## OZn, C_O, charge -1, spin 1/2, about C1 symmetry, nucleus: Zn with 1 C at 1.95 Å and 3 O at 1.98 to 2.04 Å, 1.95 Å from the atom with the most spin
HSE06 results
quadrupole coupling eQVzz/h of ⁶⁷Zn: -21.8 MHz
field-gradient asymmetry η: 0.27
net spin on the atom (in its Voronoi cell): 0.044 electrons
net s spin on the atom (in its PAW sphere): 0.007 electrons
net p spin on the atom (in its PAW sphere): 0.012 electrons
net d spin on the atom (in its PAW sphere): 0.020 electrons

## GaInO4Zn [#10], V_Ga-Hf_In pair, Ga and Zn ordered in rows, charge -1, spin 1/2, on the In site with 6 O at a mean 2.19 Å, about C1 symmetry, nucleus: Zn with 4 O at 1.95 to 2.00 Å, 1.96 Å from the atom with the most spin, the lower in isotropic coupling's size of 2 such
r2SCAN on HSE06 geometries results
quadrupole coupling eQVzz/h of ⁶⁷Zn: 11.0 MHz
net spin on the atom (in its Voronoi cell): 0.016 electrons